## bare α-Al$_2$O$_3$ (0001) substrate, surface Al atom (bonded to 3 O, and to N of the adsorbate; 0.3 Å above the adsorbate-free surface's top heavy atom; one of 2 alike) beside reacted ZrCp(NMe2)3 (split into C6H18N3Zr (on Al and O) and C5H5 (on Al)), coverage 0.73 per nm²
PBEsol ΔSCF on r²SCAN+rVV10 geometries results
remark: its lab check passed, but had no case like this; its calibration, in a metal, may not carry over; other products may be lower
Al 2p3/2 core-electron binding energy (CEBE) from the adsorbate-free substrate's vacuum level on a scale anchored to one measured line: 78.06 eV